Calculations on ZrGe2 in Cmcm with LDA yield a density of states N(E) averaged over approximately E$_F$ ± 0.2 eV of 0.276 states/eV per atom.
With LDA, we obtain for A15 PtTi$_3$ (shear strain of +1.5% between the [001] and [110] directions) a density of states N(E) averaged over approximately E$_F$ ± 0.2 eV of 1.275 states/eV per atom.
Calculations on CoRuZrSc in P4mm, tetragonal ((100)-plane biaxial strain: +1.2%) with WC yield a density of states N(E) averaged over approximately E$_F$ ± 0.2 eV of 0.440 states/eV per atom and a mean Fermi velocity ⟨v$_F$⟩ of 3.288 10⁵ m/s.
Calculations on WScO$_4$ in Cmmm, orthorhombic with PBEsol yield a density of states N(E) averaged over approximately E$_F$ ± 0.2 eV of 0.340 states/eV per atom, a Hill shear modulus of 87.91 GPa, an aggregate Young's modulus Y (VRH) of 232.0 GPa, a VRH Poisson's ratio of 0.320, a polycrystalline longitudinal elastic wave velocity v$_l$ of 6.879 km/s and an aggregate shear-wave velocity V$_S$ of 3.542 km/s.
Calculations on BiNb$_3$ in Pm$\bar{3}$n, cubic with HSE06 yield a density of states N(E) averaged over approximately E$_F$ ± 0.2 eV of 0.203 states/eV per atom.
Calculations on Ga$_3$Mg in I4/mmm, tetragonal with r²SCAN+D3(BJ) yield a density of states N(E) averaged over approximately E$_F$ ± 0.2 eV of 0.326 states/eV per atom and a mean Fermi velocity ⟨v$_F$⟩ of 13.49 10⁵ m/s.
Calculations on FePSe in Pmn2$_1$, orthorhombic with r2SCAN yield a density of states N(E) averaged over approximately E$_F$ ± 0.2 eV of 0.138 states/eV per atom, a spin polarization ratio near the Fermi energy of -14.61 % and a highest spin moment of any atom of 0.891 μ_B.
With HSE06+D3(BJ), we obtain for Pt3TeSSe4 in P3m1 (+2% biaxial strain in the (0001) plane, other dimensions held) (remark: doubtful: it relaxed to a cell whose proportions differ from the given one's by over 8%) a density of states N(E) averaged over approximately E$_F$ ± 0.2 eV of 0.238 states/eV per atom, an E(ε) − E(0) of 13.83 meV per atom and an average of the two in-plane principal stresses (tension taken as positive) of 5.435 GPa.
Calculations on V$_4$N$_3$ in I4/mmm, tetragonal (in the Nb$_4$N$_3$ lattice) with PBEsol yield a density of states N(E) averaged over approximately E$_F$ ± 0.2 eV of 0.966 states/eV per atom.
Calculations on Pd$_3$TeSe$_5$ in P3m1, trigonal (in the Pt$_3$TeSe$_5$ lattice) with r²SCAN+D3(BJ) yield a density of states N(E) averaged over approximately E$_F$ ± 0.2 eV of 0.417 states/eV per atom.
Calculations on ZrSc$_2$N$_2$ in R$\bar{3}$m, rhombohedral with HSE06+D3(BJ) yield a density of states N(E) averaged over approximately E$_F$ ± 0.2 eV of 0.376 states/eV per atom.
Calculations on Cu$_4$Au$_2$Pt in I4/mmm, tetragonal with r²SCAN+SOC yield a density of states N(E) averaged over approximately E$_F$ ± 0.2 eV of 0.315 states/eV per atom.